Calculated properties

Task: estimate the r²SCAN+rVV10 result for the (010) face of double perovskite OsFeCa$_2$O$_6$ (5.5 Å film) (remark: doubtful: the run may have ended in a false, metastable or unconverged electronic or spin state).
Answer: ionization energy 4.6 eV

Task: estimate the HSEsol result for a nanosheet of SnInTe (space group R$\bar{3}$m, no. 166) (1 layer).
Answer: ionization energy 5.1 eV

Q: What does HISS give for a sheet of Hf2S3Se (space group P21/m) (3 layers)?
A: The ionization energy is 7.0 eV.

Q: What does DFT-HSE06 give for the (11$\bar{2}$0) face of Al$_2$B$_2$P$_3$Sb (space group R3m, no. 160) (7.3 Å film)?
A: The ionization energy is 5.5 eV.

Task: estimate the EV93 result for a nanosheet of TlLaI (space group P$\bar{3}$m1, no. 164) (2 layers).
Answer: ionization energy 3.7 eV

Task: estimate the r²SCAN+rVV10+SOC result for the (101) face of Hg$_2$SiTe$_4$ (space group I$\bar{4}$2m, no. 121) (11.1 Å film).
Answer: ionization energy 5.4 eV

Task: estimate the SCAN+rVV10 result for the (001) face of Au$_2$TlRbI$_4$ (space group I222, no. 23) (13.0 Å film) (remark: doubtful: the result may owe much to the strain of another method's geometry).
Answer: ionization energy 6.3 eV

Task: estimate the DFT-PBEsol result for the (010) surface of In5P2As2Sb (space group Cm) (6.5 Å film).
Answer: ionization energy 5.0 eV

Q: What does DFT-HSE06 give for the (11$\bar{2}$0) face of MgAs$_2$O$_6$ (space group P$\bar{3}$1m, no. 162) (4.8 Å film)?
A: The ionization energy is 8.9 eV.

Q: What does DFT (LDA) give for a sheet of Au2BrI (remark: doubtful)?
A: The ionization energy is 4.9 eV.

Task: estimate the PBEsol+D3 result for the (100) face of Ga$_3$In$_2$Sb$_5$ (space group I$\bar{4}$m2, no. 119) (8.9 Å film).
Answer: ionization energy 4.4 eV

Task: estimate the SCAN+rVV10 result for the (100) face of Cd$_5$S$_2$Se$_3$ (space group I$\bar{4}$m2, no. 119) (8.5 Å film).
Answer: ionization energy 6.0 eV

Q: What does DFT-r2SCAN give for the (100) face of orthorhombic AIS (7.0 Å film)?
A: The ionization energy is 6.1 eV.

Q: What does MS1 give for the (110) face of NaGaO$_2$ (sodium gallate) (space group I$\bar{4}$2d, no. 122) (3.7 Å film)?
A: The ionization energy is 5.4 eV.

Task: estimate the DFT-HSE06 result for P substituting for Se in a sheet of HfPtS3Se (25% P) (remark: doubtful).
Answer: ionization energy 6.7 eV

Q: What does DFT-r2SCAN give for the (110) face of PbCO$_2$Cl (space group C2/m, no. 12) (16.6 Å film)?
A: The ionization energy is 6.7 eV.